Calculated properties

Ba2 O5 Sc2 (C2/m, #12) by DFT-r2SCAN => theoretical density 4.944 g cm⁻³, average nearest-neighbor distance ⟨d_NN⟩ 2.135 angstrom, a-axis lattice constant 11.77 angstrom, unit cell dimension b 4.232 angstrom, lattice constant c 6.292 angstrom, angle β between the conventional lattice vectors a and c 107.7 deg
B2 Co1 O6 Pb1 (R-3, #148) by DFT-r2SCAN => theoretical density 6.264 g cm⁻³, average nearest-neighbor distance ⟨d_NN⟩ 1.532 angstrom, a-axis lattice constant 4.810 angstrom, lattice constant c 15.23 angstrom, average of the 6 shortest interatomic distances from the Pb site 2.210 angstrom
MoCd12 (Im-3) by DFT-r2SCAN => theoretical density 8.549 g cm⁻³, average nearest-neighbor distance ⟨d_NN⟩ 2.966 angstrom, a-axis lattice constant 8.249 angstrom, average of the 12 shortest interatomic distances from the Mo site 2.966 angstrom
CoReS4 (Cmmm) by DFT-r2SCAN => theoretical density 6.202 g cm⁻³, average nearest-neighbor distance ⟨d_NN⟩ 2.268 angstrom, a-axis lattice constant 7.446 angstrom, unit cell dimension b 7.571 angstrom, lattice constant c 3.546 angstrom, average of the 3 shortest interatomic distances from the S site 2.297 angstrom
B4 Mg1 Si1 (P6/mmm, #191) by DFT-r2SCAN => theoretical density 2.973 g cm⁻³, average nearest-neighbor distance ⟨d_NN⟩ 1.973 angstrom, a-axis lattice constant 3.022 angstrom, lattice constant c 6.756 angstrom, average of the 12 shortest interatomic distances from the Si site 2.374 angstrom
Cu2 Zn1 Zr5 (I4/mmm, #139) by DFT-r2SCAN => theoretical density 7.149 g cm⁻³, average nearest-neighbor distance ⟨d_NN⟩ 2.879 angstrom, a-axis lattice constant 4.304 angstrom, lattice constant c 16.27 angstrom, average of the 12 shortest interatomic distances from the Zn site 3.068 angstrom
Au1 Bi1 F6 (Fm-3m, #225) by DFT-r2SCAN => theoretical density 5.317 g cm⁻³, a-axis lattice constant 8.660 angstrom
MnCo2B4 (Immm) by DFT-PBEsol => theoretical density 6.863 g cm⁻³, average nearest-neighbor distance ⟨d_NN⟩ 1.888 angstrom, a-axis lattice constant 2.899 angstrom, unit cell dimension b 2.951 angstrom, lattice constant c 12.22 angstrom, average of the 7 shortest interatomic distances from the Co site 2.076 angstrom
BAl3N2As2 (Cmm2) by DFT-r2SCAN => theoretical density 4.074 g cm⁻³, average nearest-neighbor distance ⟨d_NN⟩ 1.875 angstrom, a-axis lattice constant 6.122 angstrom, unit cell dimension b 7.154 angstrom, lattice constant c 5.018 angstrom, average N-site bond length (first coordination sphere) 1.564 angstrom
TaMo3S5Te3 (Pm) by r2SCAN+D3(BJ) => theoretical density 6.681 g cm⁻³, average nearest-neighbor distance ⟨d_NN⟩ 2.490 angstrom, a-axis lattice constant 5.758 angstrom, unit cell dimension b 3.295 angstrom, lattice constant c 13.27 angstrom, angle β between the conventional lattice vectors a and c 92.79 deg
In3 O8 Sc1 Sr2 (R-3m, #166) by DFT-HSE06 => theoretical density 5.528 g cm⁻³, average nearest-neighbor distance ⟨d_NN⟩ 2.194 angstrom, a-axis lattice constant 6.680 angstrom, lattice constant c 16.15 angstrom, average of the 6 shortest interatomic distances from the Sc site 2.152 angstrom
Ti4Ir2Si3Ge (Imma) by DFT-r2SCAN => theoretical density 8.218 g cm⁻³, average nearest-neighbor distance ⟨d_NN⟩ 2.468 angstrom, a-axis lattice constant 7.840 angstrom, unit cell dimension b 8.726 angstrom, lattice constant c 8.658 angstrom